Computed values

formula  space group  system  method  result
LiMn3S4F2  P-3m1  -1% uniaxial strain along [11-20]  DFT (LDA)  magnetization M 1.18 μ_B/atom
Ba4CaSe5  R-3m  on the lattice of Ba4CaTe5  hybrid DFT (HSE06)  calculated lowest direct band-gap energy E<sub>dir</sub> 3.062 eV